| Formula | Case | Method | Remark | Result |
|---|---|---|---|---|
| amorphous multicomponent oxide with In, Ga and Zn cations in a mole ratio of 1:3:6 | Ga atom (neighbours O at 1.86, 1.88, 1.92, 1.95 and 2.07 Å; nearest metal Zn at 2.79 Å; 4.07 Å from the defect) at an O vacancy (charge +1; the missing O was bonded to 2 Ga and 1 Zn; nearest metals Ga at 1.6 Å, Ga at 1.8 Å, Zn at 2.5 Å, Ga at 3.4 Å and Zn at 3.5 Å) | HSE06 on r2SCAN geometries | not checked against measurements; a learned potential made the glass; this method's Ga and In couplings were 30 to 70% too small in two measured radicals; the isotropic part lacks core polarization; this form is never the stable one in HSE06 | isotropic ⁶⁹Ga hyperfine interaction A_iso -16.3 MHz; smallest-magnitude principal component of the ⁶⁹Ga HFC tensor -15.9 MHz; principal value of A(⁶⁹Ga) with the second-largest magnitude -16.3 MHz; ⁶⁹Ga hyperfine principal value (largest in magnitude) -16.7 MHz |
| melt-quenched amorphous InGaZnO₄ (quench rate 3 K/ps) | O atom (bonded to 1 In, 1 Ga and 1 Zn; 3.76 Å from the defect) at an O vacancy (charge +2; the missing O was bonded to 2 In, 1 Ga and 1 Zn; nearest metals Zn at 2.0 Å, In at 2.4 Å, Ga at 2.6 Å, In at 2.8 Å and Zn at 3.2 Å) | HSE06 on r2SCAN geometries | such values missed their lab check; a learned potential made the glass; the sign means little, as η is near 1 | ¹⁷O quadrupole coupling constant (C_Q) 3.67 MHz |
| pair of neutral Se and Pt atoms in vacuum | lowest-energy state found, zero impact parameter, as a function of c.m. collision energy | scalar-relativistic ωB97M-V | not checked against measurements; lacks spin-orbit coupling, which matters here | minimum internuclear distance at a collision energy of 1 eV 1.751 angstrom; minimum internuclear distance at a collision energy of 3 eV 1.694 angstrom; minimum internuclear distance at a collision energy of 10 eV 1.569 angstrom; minimum internuclear distance at a collision energy of 30 eV 1.392 angstrom; minimum internuclear distance at a collision energy of 100 eV 1.155 angstrom |
| hydroxylated α-Al₂O₃(0001) slab with 15.3 bridging OH per nm² of surface | ordered monolayer of the aminosilane C14H16F17NSi (O-H* + R-SiMe2(NMe2) → O-SiMe2R* + HNMe2, R = 1H,1H,2H,2H-perfluorodecyl), 2.56 molecules/nm², 2 per cell | rev-vdW-DF2 | this kind of calculation missed its lab check; such changes were mostly too negative | work function change upon coating (vacuum level shift, no band bending) 1.17 eV |